Within revPBE, Co₃PdCu₂ intermetallic in P3m1 is found to have a total magnetic moment per atom of 0.92 Bohr magnetons per atom.
Na2PtVO4 in C2/m (on the lattice of Na2NiVO4) was studied in PBE, where its total magnetic moment per atom equals 0.12 Bohr magnetons per atom.
Within PBEsol, the niobium manganese nitride NbMnN in I4₁md (under biaxial strain of +1% in the (001) plane) is found to have a total magnetic moment per atom of 0.00 Bohr magnetons per atom.
Li₄Nb₃Mn₃Te₂O₁₆ in Cm (+2.4% [010] uniaxial strain) was studied in HSE06 (remark: not the ground state), where its total magnetic moment per atom equals 0.50 Bohr magnetons per atom.
RbCoZn3F9 in P1 was studied in PBE+U, where its total magnetic moment per atom equals 0.21 Bohr magnetons per atom.
SbFeO3 in R3c (+1% biaxial strain in the (0001) plane) was studied in revTPSS, where its total magnetic moment per atom equals 0.00 Bohr magnetons per atom.
Within LAK, the vanadium tantalum oxide VTaO₄ in I4̄m2 ((110) plane strained biaxially by -3%, remaining dimensions unchanged) is found to have a total magnetic moment per atom of 0.33 Bohr magnetons per atom.
Within r²SCAN, RuPBr in P6̄m2 is found to have a total magnetic moment per atom of 0.64 Bohr magnetons per atom.
CsSi₃VO₉ in P6̄c2 was studied in r²SCAN, where its total magnetic moment per atom equals 0.00 Bohr magnetons per atom.
sodium ferrate(V) in Pmn2₁ was studied in LDA, where its total magnetic moment per atom equals 0.38 Bohr magnetons per atom.
Fe₂PtNi intermetallic in Pmmm (under biaxial strain of +0.8% in the (010) plane) was studied in LDA, where its total magnetic moment per atom equals 1.55 Bohr magnetons per atom.
Within PBEsol, the manganese cobalt oxide Mn₂CoO₃ in Immm is found to have a total magnetic moment per atom of 1.87 Bohr magnetons per atom.
Within WC, Cr3PtN in Pm-3m (spins ferromagnetic) is found to have a total magnetic moment per atom of 0.11 Bohr magnetons per atom.
CdCl2-type NiCl2 in R-3m (-1.5% biaxial strain in the (0001) plane) was studied in LDA+U, where its total magnetic moment per atom equals 0.67 Bohr magnetons per atom.
MnFe₂Co₉ intermetallic in P4/mmm was studied in AM05, where its total magnetic moment per atom equals 1.80 Bohr magnetons per atom.
the zirconium vanadium sulfide ZrVS₄ in P3̄m1 (under biaxial strain of +1% in the (0001) plane) was studied in LDA, where its total magnetic moment per atom equals 0.17 Bohr magnetons per atom.